First-principles data

* gas-phase dissociative ionization e⁻ + TiCpMe2 → TiMe2 + Cp⁺ + 2 e⁻: ωB97M-V//ωB97X-D3(BJ) (remark: not checked against measurements; unsure, as CCSD(T) disagrees) thermochemical threshold energy at 0 K 12.42 eV
* gas-phase dissociative ionization e⁻ + Ga(MeCp) → Ga⁺ + MeCp + 2 e⁻: PBE0-D3(BJ)//ωB97X-D3(BJ) (remark: not checked against measurements) thermochemical threshold energy at 0 K 9.52 eV
* polar dissociation of an isolated GaBr3(C2H4) molecule to GaBr3⁻ and C2H4⁺ by electron impact: B2GP-PLYP-D3(BJ)//ωB97X-D3(BJ) (remark: not checked against measurements) thermochemical threshold energy at 0 K 8.72 eV
* gas-phase dissociative ionization e⁻ + AlMe(vinyl) → Al(vinyl) + CH3⁺ + 2 e⁻: CCSD(T)//ωB97X-D3(BJ) (remark: not checked against measurements) thermochemical threshold energy at 0 K 11.62 eV
* dissociative attachment process e + RhH(CO)4 → H + Rh(CO)4⁻ in the gas phase: PBE0-D3(BJ)//ωB97X-D3(BJ) (remark: not checked against measurements) thermochemical threshold energy at 0 K 0.02 eV
* S⁻ production by DEA to gas-phase MoSCl with MoCl as the neutral fragment: B2GP-PLYP-D3(BJ)//ωB97X-D3(BJ) (remark: not checked against measurements) thermochemical threshold energy at 0 K 2.49 eV
* gas-phase dissociative electron attachment e⁻ + HfEt(NMe2)2 → HfEt(NMe2) + NMe2⁻: B2GP-PLYP-D3(BJ)//ωB97X-D3(BJ) (remark: not checked against measurements; the spin-orbit correction may lower a closed shell slightly too much) thermochemical threshold energy at 0 K 3.42 eV
* gas-phase dissociative electron attachment e⁻ + TaCl4(dmae) → TaCl3(dmae)⁻ + Cl, dmae: 2-dimethylaminoethoxo: ωB97M-V//ωB97X-D3(BJ) (remark: not checked against measurements) thermochemical threshold energy at 0 K 2.78 eV
* gas-phase dissociative electron attachment e⁻ + Ta(NtBu)F3 → TaF3 + NtBu⁻: PBE0-D3(BJ)//ωB97X-D3(BJ) (remark: not checked against measurements) thermochemical threshold energy at 0 K 5.67 eV
* dissociative attachment process e + GaCl2(NSi2H6) → Cl + GaCl(NSi2H6)⁻ in the gas phase: ωB97M-V//ωB97X-D3(BJ) (remark: not checked against measurements) thermochemical threshold energy at 0 K 1.29 eV
* gas-phase dissociative electron attachment e⁻ + TaMe → Ta⁻ + CH3: ωB97M-V//ωB97X-D3(BJ) (remark: not checked against measurements; an atom's spin-orbit lowering may be too small) thermochemical threshold energy at 0 K 2.69 eV
* gas-phase dissociative electron attachment e⁻ + TaF5(NMe3) → TaF5⁻ + NMe3: ωB97M-V//ωB97X-D3(BJ) (remark: not checked against measurements) thermochemical threshold energy at 0 K 0.28 eV
* gas-phase dipolar dissociation e⁻ + CrBr → Cr⁺ + Br⁻ + e⁻: r2SCAN-D4//ωB97X-D3(BJ) (remark: not checked against measurements) thermochemical threshold energy at 0 K 7.32 eV
* dissociative attachment process e + TiH2F → H + TiHF⁻ in the gas phase: r2SCAN-D4//ωB97X-D3(BJ) (remark: not checked against measurements; a ground state's spin is unsure) thermochemical threshold energy at 0 K 1.99 eV
* gas-phase dissociative ionization e⁻ + Ta(tBu)Cl4 → Ta(tBu)Cl3⁺ (rearranged) + Cl + 2 e⁻: r2SCAN-D4//ωB97X-D3(BJ) (remark: not checked against measurements) thermochemical threshold energy at 0 K 10.13 eV
* gas-phase electron-impact dissociative ionization e + OsOF → OsO⁺ + F + 2e: ωB97M-V//ωB97X-D3(BJ) (remark: not checked against measurements; a ground state's spin is unsure) thermochemical threshold energy at 0 K 14.47 eV
* gas-phase dissociative ionization e⁻ + GeCl3(NEtMe) → GeCl3 + NEtMe⁺ (rearranged) + 2 e⁻: r2SCAN-D4//ωB97X-D3(BJ) (remark: not checked against measurements) thermochemical threshold energy at 0 K 8.09 eV
* the gas-phase dissociative ionization e⁻ + CHF3 → CF3 + H⁺ + 2 e⁻: r2SCAN-D4//ωB97X-D3(BJ) thermochemical threshold energy at 0 K 17.87 eV
* H⁻ production by DEA to gas-phase CF3COOH with CF3CO2 as the neutral fragment, parent molecule: trifluoroacetic acid: PBE0-D3(BJ)//ωB97X-D3(BJ) (remark: not checked against measurements) thermochemical threshold energy at 0 K 4.01 eV
* gas-phase dissociative electron attachment e⁻ + GaMe(OH) → GaMe + OH⁻: PBE0-D3(BJ)//ωB97X-D3(BJ) (remark: not checked against measurements) thermochemical threshold energy at 0 K 1.31 eV
* gas-phase dissociative ionization e⁻ + HfPhCl3 → HfCl3 + Ph⁺ + 2 e⁻: PBE0-D3(BJ)//ωB97X-D3(BJ) (remark: not checked against measurements) thermochemical threshold energy at 0 K 12.00 eV
* the gas-phase dissociative electron attachment e⁻ + TeH → Te + H⁻: r2SCAN-D4//ωB97X-D3(BJ) (remark: not checked against measurements) thermochemical threshold energy at 0 K 2.07 eV
* gas-phase dissociative electron attachment e⁻ + SnHEt → SnEt⁻ + H: CCSD(T)//ωB97X-D3(BJ) (remark: not checked against measurements) thermochemical threshold energy at 0 K 1.63 eV
* gas-phase dissociative ionization e⁻ + SiH2MeCl → SiH2Me + Cl⁺ + 2 e⁻: ωB97M-V//ωB97X-D3(BJ) (remark: not checked against measurements) thermochemical threshold energy at 0 K 17.86 eV